crystal; symmetry; case; method; calculated Eg [eV]
Al2YLaO6; Imm2, orthorhombic; under +1.8% shear between [001] and [100]; HSE06@PBE; 6.1
ordered Mg0.5Cd0.5Al2O4; F-43m, cubic; +3% (001) biaxial strain; PBEsol; 3.1
ordered Hf0.5Zr0.5S2; C2/m, monoclinic; +0.5% (100) biaxial strain; PBE+D3(BJ); 0.8
ordered In0.25Al0.75Sb; R3m, rhombohedral; in the InGa3Sb4 lattice; LDA; 0.8
ordered Ga1.5Al1.5N2As; Cm, monoclinic; -; LDA; 0.0
ScNa3F6; P2_1/c, monoclinic; -; r2SCAN; 7.9
ScBa6Mg; P-6m2, hexagonal; in the NaBa6Sc lattice; PBE; 0.0
Ti2LaNaO6; P4/mmm, tetragonal; -; PBE; 1.9
TiBrCl; Imma, orthorhombic; -; LDA; 0.4
VAgK2Se4; Fddd, orthorhombic; -; PBEsol; 0.9
ZnPbMgS3; Imm2, orthorhombic; -; rev-vdW-DF2; 0.7
NbTaTiN3; Pmm2, orthorhombic; +2% strain applied along the [001] axis; TPSS; 0.0
SiSn; F-43m; -; TASK; 1.2
ScGe2SbTe5; P3m1, trigonal; -0.5% (0001) biaxial strain; rev-vdW-DF2; 0.4
FeCaBa2O4; Pmmm, orthorhombic; in the Sr2CaFeO4 lattice; PBEsol; 0.0
Al3Mg; Cmmm, orthorhombic; (001) biaxial strain, ε∥ = +3%, ε⊥ = 0; PBE; 0.0